clean m-HfO2(001), surface Hf atom (bonded to 5 O, and to C of the adsorbate; 0.8 Å below the adsorbate-free surface's top heavy atom) beside intact adsorbed SiMe4, coverage = 0.95/nm2 by r2SCAN ΔSCF on r2SCAN+rVV10 geometries (remark: its lab check passed, but had no case like this; the surface is metastable, as it has a lower form; less sure for a transition metal in a compound) -> E_B(Hf 4f7/2) − E_B(substrate Hf 4f7/2) 0.12 eV, Hf 4f7/2 CLS in the initial-state approximation, relative to the substrate peak 0.04 eV, Hf 4f7/2 core-level shift from the substrate line (final-state part only) 0.08 eV